{"formula": "K3AuGe4", "sg": "Pmmn", "xc": "r²SCAN", "44 component of the elastic stiffness tensor in Voigt notation [GPa]": 9.0, "55 component of the elastic stiffness tensor in Voigt notation [GPa]": 4.1, "66 component of the elastic stiffness tensor in Voigt notation [GPa]": 9.9}
{"formula": "LaMgH5", "sg": "Cmcm", "xc": "r²SCAN", "mean net atomic charge of La from Bader analysis [e]": 1.86, "mean net atomic charge of Mg from Bader analysis [e]": 1.67, "mean net atomic charge of H from Bader analysis [e]": -0.71}
{"formula": "YV2Al4", "sg": "I4/mmm", "xc": "r²SCAN", "net spin moment [μB/atom]": 0.00}
{"formula": "Hf2Zr3Si4", "sg": "P21/c", "xc": "r²SCAN", "minimum Si–Si interatomic distance [Å]": 2.44, "nearest-neighbour Zr–Si distance [Å]": 2.63, "nearest-neighbour Hf–Si distance [Å]": 2.76}
{"formula": "Ti4CBi2", "sg": "Pbam", "xc": "r²SCAN", "bulk resistivity times mean free path along the axis where the product is largest [×10⁻¹⁶ Ω m²]": 34.2, "spin polarisation of the current [%]": -10}
{"formula": "La5AuSn3", "sg": "P63/mcm", "xc": "r²SCAN", "Sn 5s orbital occupancy per atom": 1.4, "band center ε_5s − EF of occupied Sn states [eV]": -6.85, "Sn 5p orbital occupancy per atom": 3.0, "band center ε_5p − EF of occupied Sn states [eV]": -1.45}
{"formula": "C2H2BNF4", "sg": "P21", "xc": "r²SCAN+rVV10", "C 2p orbital occupancy per atom": 2.6, "occupied C 2p band centre relative to the VBM [eV]": -4.11, "H 1s orbital occupancy per atom": 0.7, "occupied H 1s band centre relative to the VBM [eV]": -4.46, "B 2p orbital occupancy per atom": 0.9, "occupied B 2p band centre relative to the VBM [eV]": -5.10}
{"formula": "LaNiRhSbP", "sg": "P4/nmm", "xc": "r²SCAN", "L*": 75, "CIE a*": 1, "b*": 1, "metric chroma C*ab": 2}
{"formula": "Sc8NSe4S3", "sg": "R-3m", "xc": "r²SCAN", "energy width ΔE of the hyperbolic window [eV]": 0.00, "average interband ε₂ between 800 and 2500 nm": 23}
{"formula": "Ba3Nb2O5S2", "sg": "I4/mmm", "xc": "r²SCAN", "real part of the dielectric function at 633 nm": 2.0, "imaginary part of the dielectric function at 633 nm": 0.29}
{"formula": "Zr2Zn3", "sg": "P4/mbm", "xc": "r²SCAN", "mean Bader basin volume V_Bader of Zr [Å3]": 16.5, "mean Bader basin volume V_Bader of Zn [Å3]": 18.6}
{"formula": "La2Pd3AgSb4", "sg": "P-4m2", "xc": "r²SCAN", "Fermi-level DOS including spin-orbit effects [per eV per atom]": 0.36}
{"formula": "Mg3AgAu5", "sg": "P63/mcm", "xc": "r²SCAN", "plasma frequency [eV]": 6.64, "root mean square (RMS) electron velocity on the Fermi surface [×10⁵ m/s]": 10.2, "resistivity–mean free path product (ρλ) [×10⁻¹⁶ Ω m²]": 12.1, "ħω_p,min [eV]": 6.50, "Drude plasma energy (maximum over directions) [eV]": 6.71, "electrical resistivity times electron mean free path (ρ·λ) for transport along the best axis [×10⁻¹⁶ Ω m²]": 11.7}
{"formula": "Ba2Pd6ZnBi", "sg": "C2/m", "xc": "r²SCAN", "Ba 5p orbital occupancy per atom": 6.0, "band center ε_5p − EF of occupied Ba states [eV]": -13.58, "Pd 4d orbital occupancy per atom": 9.5, "band center ε_4d − EF of occupied Pd states [eV]": -2.58, "Zn 3d orbital occupancy per atom": 10, "band center ε_3d − EF of occupied Zn states [eV]": -7.04}
{"formula": "KBeH3", "sg": "P21/c", "xc": "r²SCAN", "nearest-neighbour Be–H distance [Å]": 1.41, "nearest-neighbour K–H distance [Å]": 2.76}
{"formula": "SrMn(SeO4)2", "sg": "R-3", "xc": "r²SCAN+U", "valence-band effective DOS at 300 K [per cm³]": 5e+20, "energy offset ΔE to the next same-spin valence band [eV]": 0.02, "energy separation between the spin-up and spin-down valence-band maxima [eV]": 1.54}
{"formula": "LiNp5S8", "sg": "P1", "xc": "r²SCAN", "hole effective mass at 22° from [10−1] [m0]": 4.6, "effective hole mass at 20 degrees from the direction perpendicular to the a–c plane [m0]": 9.0, "hole effective mass at 14° from [101] [m0]": 10}
{"formula": "C7H8O5", "sg": "C2/c", "xc": "r²SCAN+rVV10 shifted to the HSE06 gap", "589 nm refractive index for polarization 31° off the c-axis": 1.54, "n(589 nm) at 50° from the a axis": 1.67, "index of refraction for b-polarized light (589 nm)": 1.69}
{"formula": "Sc4Mg3In2", "sg": "P-3m1", "xc": "r²SCAN", "remark": "metallic, and in good metals electrons carry most of the heat", "B/G ratio": 1.49, "speed of sound (longitudinal) [km/s]": 5.40, "vt [km/s]": 3.21, "mean acoustic wave velocity [km/s]": 3.56, "Debye temperature [K]": 373, "κ_min [W m-1 K-1]": 0.82}
{"formula": "Mn2Rh9Zn", "sg": "P4/mmm", "xc": "r²SCAN", "calculated electronic band gap [eV]": 0.00}
{"formula": "C6H18Cl2CoN18O4", "sg": "P1", "xc": "r²SCAN+rVV10", "magnetisation μ0M [T]": 0.026}
{"formula": "Li2PbMgO4", "sg": "I-4m2", "xc": "r²SCAN", "n-type DOS effective mass [m0]": 0.53, "conduction band effective density of states Nc at 300 K [per cm³]": 9.6e+18, "hole mass [m0]": 2.2, "DOS effective mass m*_DOS (holes) [m0]": 4.6, "valence-band effective DOS at 300 K [per cm³]": 2.4e+20, "E(VB) − E(VB−1) [eV]": 0.01}
{"formula": "NbPt8Al2", "sg": "C2/m", "xc": "r²SCAN", "PDOS(EF) of niobium 4d orbitals per eV per atom of Nb": 0.67, "PDOS(EF) of platinum 5d orbitals per eV per atom of Pt": 0.58, "PDOS(EF) of aluminum 3p orbitals per eV per atom of Al": 0.22}
{"formula": "Rb3Pm2SmS6", "sg": "C2/m", "xc": "r²SCAN+rVV10", "nearest-neighbour Sm–S distance [Å]": 2.82, "nearest-neighbour Pm–S distance [Å]": 2.84, "nearest-neighbour Rb–S distance [Å]": 3.32}